Q: What does r2SCAN give for a Ga atom (bonded to 5 O; 3.71 Å from the defect) at an O vacancy with one H 2.4 Å away (charge -1; as H on metal; the missing O was bonded to 4 Ga; the metals nearest to the vacant site are Ga at 1.2 Å, Ga at 1.5 Å, Ga at 3.2 Å, Ga at 3.4 Å and Ga at 3.4 Å) in amorphous Ga2O3 (remark: such values missed their lab check; a learned potential made the glass; metals trap two of the electrons)?
A: The gallium-71 quadrupolar coupling C_Q is 7.1 MHz and the electric-field-gradient (EFG) asymmetry η is 0.56.

Task: estimate the ωB97M-V/C-PCM//B3LYP-D4 result for the H₃PO₄-assisted hydrolysis of the Si–Si bond in the silicon cluster model SiH(OH)₂-SiH₃ in aqueous solution (3 further explicit waters, etchant at 1 mol/L, an alternative to the lowest path found, associative path) (remark: this method missed its lab check).
Answer: Gibbs free energy of activation ΔG‡ at 25 °C for the greatest climb from the reactants or any previously reached minimum 107.7 kJ mol⁻¹

Q: What does r2SCAN+rVV10 give for WCl₅ on the bare (110) surface of rutile SnO₂ (coverage 0.78 per nm², intact) (remark: the gap nearly closes, so it's sensitive to the cell and method; at best metastable, as a reacted form is lower in r2SCAN+rVV10)?
A: The E_ads,nl (nonlocal dispersion part of the adsorption energy) is -0.62 eV, the zero-point energy change upon adsorption (ΔZPE) is 0.04 eV and the ω_max of the adsorbate (harmonic) is 395 cm-1.

Task: estimate the RPBE result for isolated Ru(ads) at step B (triangular microfacet) of Ag(111) (remark: the same calculation in r2SCAN+rVV10 missed its lab check on metal adatoms; the adatom is metastable, as it's lower once it enters or rearranges the surface).
Answer: adsorption energy of the adatom attached to the step from the lower terrace, free-atom reference (negative = bound) -2.760 eV

Q: What does r2SCAN+rVV10 give for the reaction O-H* + O-InMe(dmp)* → (O)2In(dmp)* + CH4 (later ligand exchange; following O-H* + InMe2(dmp) → O-InMe(dmp)* + CH4; the grafted In is bonded to one O and one OH of the surface; dmp = 3-dimethylaminopropyl) on hydroxylated bixbyite In₂O₃(111) with 3.4 bridging OH/nm² (1.78 nm² cell) (remark: this method missed its lab check on barriers; a lower path may exist; may be largely strain)?
A: The ΔE‡ is 1.72 eV and the barrier for the back reaction out of an intermediate is 0.73 eV.

Q: What does r2SCAN+rVV10 give for the reaction Si-O + CH3OH → Si-OCH3 + H-O of one molecule with one Si-O bond in amorphous SiO2 with one OH group to six Si (modelled as Si36O75H6) (at one 1.63 Å bond picked for a low transition state, with the attacked Si bonded to 4 O, and the leaving O to 2 Si at an angle of 138° to the bond) (remark: the glass is a bond-switching model)?
A: The zero-point energy correction to the pre-reaction complex energy (relative to the free gas and the empty glass) is 0.09 eV, the ZPE of the transition state minus that of the free gas and the empty glass is -0.04 eV and the reaction-energy zero-point correction ΔZPE (free gas and pristine glass as reference) is 0.06 eV.

Q: What does rev-vdW-DF2 give for the band of the rock of SiH3 bonded to Si (mixed with the motion of the slab's own bonds; Si-Cl stretch of Cl bonded to Si; 2 modes per cell) at the reacting site after the step SiH3Cl(g) → SiH3* + Cl* (at the two atoms of one dimer (bare Si and bare Si)) on (2×1) Si(001) with H termination everywhere else (2.4 nm² cell) (remark: the product may have lower forms)?
A: The ω_harm (intensity-weighted mean) is 508 cm-1.

Task: estimate the r2SCAN+rVV10 result for the reaction Si-O + HCl → Si-Cl + H-O of one molecule with one Si-O bond in B/P co-doped amorphous silica (3 B and 2 P per 14 Si, Si₂₈B₆P₄O₇₅ supercell) (at one 1.61 Å bond picked as typical, with the attacked Si bonded to 4 O, and the leaving O to 2 Si at an angle of 150° to the bond, at the transition state) (remark: the glass is a bond-switching model).
Answer: imaginary vibrational frequency with the remaining glass atoms frozen 38 cm-1, distance of the departing oxygen atom from the attacked silicon atom 1.82 Å, d(Si–Cl) between the attacked atom and the Cl from the molecule 2.42 Å, distance between the Cl of the molecule and the transferred H 1.86 Å and distance between the leaving-group oxygen and the transferring hydrogen 1.03 Å

Q: What does r2SCAN give for substitutional Mg on the Si site adjacent to substitutional Mg on the Si site in 4H-silicon carbide (on the quasi-cubic site of Si and the quasi-cubic site of Si, net spin 2 μB at charge -2 and 1 μB at charge -3) (remark: the spin is unsure; the pair isn't bound at some charges)?
A: The mass-weighted atomic displacement between the relaxed -2 and -3 charge states is 0.45 amu^½ Å and the ΔR_max between charge states -2 and -3 is 0.03 Å.

Task: estimate the RPBE//r2SCAN+rVV10 result for the reaction AsH2C(CH3)3(g) → AsHC(CH3)3* + H* (dissociative adsorption; AsHC(CH3)3 goes to the Ga atom and H to the P atom) at the two atoms of one dimer (bare Ga and bare P) on clean GaP(001)-2×4 with mixed dimers (2.36 nm² cell) (remark: not checked against measurements).
Answer: reactant adsorption energy (negative if bound) -0.21 eV and reaction energy relative to the separated reactants -0.46 eV

Q: What does PBEsol give for antipolar orthorhombic (Pbca) ZrO₂ doped with 12.5 cat.% Ga, charge-compensated by oxygen vacancies on 3.12% of the O sites (clamped to the polar phase's (111) plane at 0% biaxial strain, in its own lowest orientation, one quasi-random Zr28Ga4O62 cell) (remark: not checked against measurements; the polar phase is strongly distorted)?
A: The energy relative to the polar orthorhombic Pca2_1 film is 29.8 meV per formula unit.

Task: estimate the TASK result for As on Si's site near the interface of SiO2 on Si0.75Ge0.25(001) strained to Si (1.2 Å into the amorphous SiO2 from interface 1, at a site bonded to 4 O) (remark: one site in one model; one charge is only metastable; includes a wider rearrangement of the stack; the defect moves or rebonds away from this site; the same calculation in HSE06 missed its lab check).
Answer: trap energy ET − EV for the 0/-1 transition, with respect to the Si₀.₇₅Ge₀.₂₅ valence band -0.04 eV

Q: What does RPBE ΔSCF on r2SCAN+rVV10 geometries give for a Si atom (in SiH2; bonded to 2 H, and to 3 Al of the surface) of the adsorbed product of the step SiH2Cl* → SiH2* + Cl* (earlier: SiH2Cl2 dissociates at its bond to Cl) on bare Al(111) (coverage 0.91 per nm²) (remark: not checked against measurements; the product may have lower forms)?
A: The work-function-corrected Si 2p3/2 BE shift (adsorbate-free surface Φ added) relative to Si coordinated by 2 H and 2 Cl in gas-phase SiH₂Cl₂ is -5.41 eV.

Q: What does r2SCAN+rVV10 on rescaled r2SCAN geometries give for one nitrogen atom captured by a single vacancy in hexagonal osmium in P6₃/mmc, hexagonal (N next to 3 Os, including the vacancy's formation, N taken from N2 gas) (remark: not checked against measurements)?
A: The solution energy without ZPE correction is 4.42 eV and the dissolution energy with r2SCAN zero-point correction is 4.44 eV.

Task: estimate the HSE06 result for substitutional C on the O site adjacent to substitutional Zn on the Al site in α-alumina (charge -1, spin 1, about C1 symmetry, nucleus: Al with 5 O at 1.87 to 2.01 Å and 1 C at 1.91 Å, 1.91 Å from the atom with the most spin).
Answer: ²⁷Al nuclear quadrupole coupling constant (NQCC) -13.6 MHz, EFG asymmetry (Vxx − Vyy)/Vzz 0.12, spin density integrated over the atom's Voronoi cell 0.012 electrons, s-orbital spin population in the atom's PAW sphere -0.005 electrons, p-orbital spin population in the atom's PAW sphere -0.004 electrons and integrated d spin density inside the atomic PAW sphere 0.006 electrons

Task: estimate the optB88-vdW//rev-vdW-DF2 result for CH₃OH(ads) → CH₃(ads) + OH(ads) on F-covered Ir(211), initial F coverage 12.8 atoms nm⁻² (1.09 nm² cell) (remark: the same calculation in rev-vdW-DF2 missed its lab check on clean surfaces' barriers; the barrier may be far too high, as the path may not begin at the reactant's lowest pose; any barrier to entering the layer is left out).
Answer: transition-state energy referenced to the vapor-phase reactant 0.20 eV

Q: What does r2SCAN give for In on As's site near the interface of HfO2 on In-terminated InAs(001) (1.1 Å into the InAs from interface 2, the lower cation-terminated (001) face of InAs against HfO2, at a site bonded to 4 In) (remark: one site in one model; includes a wider rearrangement of the stack; not converged with the cell's size; the same calculation in HSE06 missed its lab check)?
A: The disproportionation energy U_eff for 2 D^q → D^(q+1) + D^(q−1), q = +3 is -0.75 eV.

Task: estimate the r2SCAN+rVV10 result for a single quintuple layer of Ga₂SeTe₂ in the α-In₂Se₃ type with Se-Ga-Te-Ga-Te atomic sheets from the bottom (the polar form is the one with its fourfold metal below, in a form with one fourfold metal, as in the polar form, but sheared, on its own relaxed lattice) (remark: not checked against measurements; rough, as the gap is nearly or fully closed; the gap closes away from the polar form, so it's sensitive to the k-mesh; the polar form is unstable).
Answer: energy relative to the polar phase -12.53 meV per 5-atom cell

Q: What does HSE06 on r2SCAN geometries give for heavily doped InGaZnO₄ (R3m) in which 1.4×10²¹ lutetium atoms per cm³ replace 11.1% of the zinc atoms (crystal with Ga and Zn in separate layers, periodic array of neutral dopants, at the undoped r2SCAN lattice, no spin-orbit coupling) (remark: not checked against measurements)?
A: The EF − EC (undoped host with the same number of electrons in jellium) is 1.374 eV.

Task: estimate the rev-vdW-DF2 result for the band of the symmetric C-H stretch of CH3 bonded to N (2 modes per cell) at the reacting site after the step O-HfCl3* + Me2NNH2 → O-HfCl2(NHNMe2)* + HCl (earlier: HfCl4 binds at O-H and loses Cl as HCl) on hydroxylated (101) face of α-cristobalite SiO₂ with 4.9 OH nm⁻² present as single silanols (1.6 nm² cell) (remark: the product may have lower forms).
Answer: d_avg of the bonds involved in the stretching mode 1.105 Å

Q: What does RPBE//r2SCAN+rVV10 give for the etch reaction ZnF2(s) + 2 Hdmae(g) → Zn(dmae)2(g) + 2 HF(g) (dmae = 2-dimethylaminoethoxide) of bulk ZnF2 in P42/mnm (remark: only r2SCAN+rVV10 has a lab check's verdict)?
A: The total reaction energy per atom removed is 1.60 eV.

Q: What does PBEsol on r2SCAN geometries give for a single interstitial Na atom in a-Zr₄₁Si₁₁N₄₈ (relaxed from the largest voids, mean over sites) (remark: not checked against measurements; a learned potential made the glass)?
A: The dissolution energy relative to bulk Na is 0.19 eV.

Q: What does r2SCAN give for 4H-SiC:Be (P63mc, 1.56% of Si sites, [Be] = 7.6×10²⁰ cm⁻³) (periodic array of neutral dopants, site beside 4 C (hexagonal), at the undoped r2SCAN lattice, a competing form, moved to the site beside 4 C (quasi-cubic), site symmetry 3m) (remark: not checked against measurements)?
A: The excess energy over the preferred structure with the dopant on a site of 3m symmetry is 0.06 eV, the average first-shell distance around beryllium is 1.909 Å, the min. NN distance of Be is 1.835 Å, the longest bond length around Be is 1.934 Å and the off-site displacement of the beryllium atom is 0.06 Å.

Task: estimate the HSE06 result for substitutional Ga on the As site near the interface of Al₂O₃ on cation-terminated In₀.₅Ga₀.₅As(001) (2.6 Å into the In0.5Ga0.5As from interface 1, the upper cation-terminated (001) face of In0.5Ga0.5As against Al2O3, at a site bonded to 2 Ga + 2 In) (remark: one site in one model; shallow levels aren't counted; includes a wider rearrangement of the stack; its depth differs with its charge).
Answer: energetically favoured charge state with EF at the top of the In₀.₅Ga₀.₅As valence band 2 e and stable charge state at the CBM of In₀.₅Ga₀.₅As 0.00 e

Q: What does optB88-vdW//rev-vdW-DF2 give for HCl adsorbed on the Mo(321) surface precovered with 7.2 × 10^14 Cl atoms/cm² (1.11 nm² cell) (remark: the same calculation in rev-vdW-DF2 missed its lab check on clean surfaces; an adsorbed state may be short-lived; it binds differently on the clean surface)?
A: The change in E_ads with respect to the pristine surface (positive = less strongly bound) is 0.13 eV.

Task: estimate the r2SCAN+rVV10 result for the band of the scissor of SH2 bonded to Zn (3 modes per cell) at the reacting site before the step S-H* + MoO2Cl2 → S-MoO2Cl* + HCl on zinc-blende ZnS(110), with one H2S for each top Zn, a third of them split into SH and H (1.2 nm² cell).
Answer: harmonic vibrational frequency of the band's lowest mode 1138 cm-1 and harmonic vibrational frequency of the band's highest mode 1170 cm-1

Q: What does PBEsol give for amorphous Ru₃₆Al₂₄C₄₀ (a-Ru₃₆Al₂₄C₄₀) (melt-quenched) (remark: some light atoms bonded to each other; not fully relaxed; a learned potential made the glass)?
A: The volumetric mass density is 6.68 g cm⁻³.

Task: estimate the rev-vdW-DF2 on r2SCAN+rVV10 geometries result for the reaction Mg-O + NH3 → Mg-NH2 + H-O of one molecule with one Mg-O bond in CaMgSi₂O₆ (amorphous) (at one 1.99 Å bond picked as typical, with the attacked Mg bonded to 5 O, and the leaving O to 1 Si, 1 Mg and 1 Ca at angles of 101° and 114° to the bond) (remark: not checked against measurements; a learned potential made the glass; other bonds change too; the search is unsure in glasses with a metal).
Answer: energy of the pre-reaction complex relative to the gas-phase molecule and the bare glass 0.00 eV

Task: estimate the PBEsol on HSE06 geometries result for F on O's site next to La on Hf's site in HfSiO4 in I41/amd (charge -1, spin 1/2, about Cs symmetry, nucleus: Si with 4 O at 1.64 to 1.68 Å, 2.87 Å from the atom with the most spin) (remark: this charge is never the stable one; the isotropic part lacks core polarization).
Answer: Fermi-contact hyperfine coupling a for silicon-29 -45.6 MHz and axial component b of the ²⁹Si hyperfine tensor (A∥ = a + 2b) -8.67 MHz

Q: What does r2SCAN+rVV10 on rescaled r2SCAN geometries give for the V_C–B complex in tetragonal C1 N1 Ti2 in I4₁/amd, tetragonal (remark: not checked against measurements; the lone vacancy reconstructs, with one N atom moved from its own site to a site of C)?
A: The log₁₀(N_vac/N_host) for a trapped B fraction of 0.5 at T = 100 °C is -54.5, the log₁₀(N_vac/N_host) for a trapped B fraction of 0.5 at T = 400 °C is -29.9 and the log₁₀(N_vac/N_host) for a trapped B fraction of 0.5 at T = 800 °C is -18.5.

Q: What does r2SCAN+rVV10 give for the reaction Ta-N + H2 → Ta-H + H-N of one molecule with one Ta-N bond in Ta₃N₅ (amorphous) (at one 2.18 Å bond picked as typical, with the attacked Ta bonded to 6 N, and the leaving N to 3 Ta at angles of 92° and 95° to the bond) (remark: a learned potential made the glass; other bonds change too; the attacked bond doesn't fully break)?
A: The reaction-energy zero-point correction ΔZPE (free gas and pristine glass as reference) is 0.27 eV.

Q: What does r2SCAN on HSE06 geometries give for substitutional N on the O site adjacent to substitutional N on the O site in alpha-quartz germanium dioxide (charge +1, spin 1/2, about C1 symmetry, nucleus: Ge with 3 O at 1.72 to 1.74 Å and 1 N at 1.95 Å, 1.95 Å from the atom with the most spin) (remark: the isotropic part lacks core polarization)?
A: The a_iso(⁷³Ge) is 10.4 MHz and the ⁷³Ge axial hyperfine parameter b (defined by A∥ = a + 2b) is 0.51 MHz.